(100)-oriented D023 hafnium trialuminide surface, 10.0 Å thick film
functional: DFT-PBE
density of states N(E) averaged over approximately E_F ± 0.2 eV: 0.411 states/eV per atom